First-principles data

With HSE06, we obtain for interstitial carbon near the interfaces of SiO₂ with the two polar faces of 4H-SiC (model 3) (5.4 Å from interface 2 into the 4H-SiC, C-face (0001̄) 4H-SiC in contact with SiO₂, 1×C + 2×Si bonds for Q = +2, 4×Si bonds for Q = -2) (remark: one site in one model; this method missed its lab check) a vertical +1-to-0 level measured from the valence band maximum of 4H-SiC of 2.07 eV, an ionic relaxation energy in charge state 0 after a vertical transition from charge state +1 of 0.54 eV, a vertical 0-to-+1 level measured from the valence band maximum of 4H-SiC of 1.02 eV, an ionic relaxation energy in charge state +1 after a vertical transition from charge state 0 of 0.51 eV and a configuration coordinate displacement ΔQ for the +1/0 transition of 1.3 amu^½ Å.